{"compound": "Cs₂Te₆Th₃", "space_group": "C2/m", "method": "phonons alone in r2SCAN, at 300 K", "mean free path of electrons at 300 K in r2SCAN [nm]": 1.1}
{"compound": "NSn₃Zr₅", "space_group": "P6₃/mcm", "method": "phonons alone in r2SCAN, at 300 K", "mean free path of electrons at 300 K in r2SCAN [nm]": 3.7}
{"compound": "CuLaSi", "space_group": "P6₃/mmc", "method": "phonons alone in r2SCAN, at 300 K", "mean free path of electrons at 300 K in r2SCAN [nm]": 9.2}
{"compound": "Zr3GaO", "space_group": "Cmcm", "method": "phonons alone in r2SCAN, at 300 K", "mean free path of electrons at 300 K in r2SCAN [nm]": 4.6}
{"compound": "BPt₃Zn", "space_group": "R3̄m", "method": "phonons alone in r2SCAN, at 300 K", "mean free path of electrons at 300 K in r2SCAN [nm]": 7.9}
{"compound": "Sc₂Si₄Ti₃", "space_group": "P2₁/c", "method": "phonons alone in r2SCAN, at 300 K", "mean free path of electrons at 300 K in r2SCAN [nm]": 3.9}
{"compound": "In₅Ni₃Y₂", "space_group": "Cmc2₁", "method": "phonons alone in r2SCAN, at 300 K", "mean free path of electrons at 300 K in r2SCAN [nm]": 5.1}
{"compound": "Cu₄Ge₂Sn₂Tb₃", "space_group": "Immm", "method": "phonons alone in r2SCAN, at 300 K", "mean free path of electrons at 300 K in r2SCAN [nm]": 16.6}
{"compound": "Al₅FeNi", "space_group": "Cmcm", "method": "phonons alone in r2SCAN, at 300 K", "mean free path of electrons at 300 K in r2SCAN [nm]": 13.0}
{"compound": "Ca₂CuPd", "space_group": "P2₁/m", "method": "phonons alone in r2SCAN, at 300 K", "mean free path of electrons at 300 K in r2SCAN [nm]": 21.7}
{"compound": "DyPtSi", "space_group": "Pnma", "method": "phonons alone in r2SCAN, at 300 K", "mean free path of electrons at 300 K in r2SCAN [nm]": 5.8}
{"compound": "HfSc₂Se₄", "space_group": "Cmmm", "method": "phonons alone in r2SCAN, at 300 K", "mean free path of electrons at 300 K in r2SCAN [nm]": 2.9}